{"compound": "TiSiO4 (titanium orthosilicate)", "space_group": "Cmmm", "method": "LDA", "heat of formation [eV/atom]": -3.26}
{"compound": "Ca3Co3Sb4", "space_group": "I-42d", "method": "PBE", "heat of formation [eV/atom]": -0.38}